Simulation summary

oxygen on a monolayer of Ir on Pt on Pd(111) | the mean of r2SCAN and BEEF-vdW | O adsorption energy at 1/4 ML -2.16 eV | upright O vibration at 1/4 ML 456 cm⁻¹ | energy of swapping the top two layers under oxygen 0.25 eV/atom
Na jump along Si(0)-Si(2+)-O in model A of the SiO2/Si(001) interface (entry 9, with Si-Si bond length 2.36 Å and Si-O-Si bond angle 138°) | PET-MAD (a learned potential) | energy change in the hop -2.50 eV | migration barrier 0.762 eV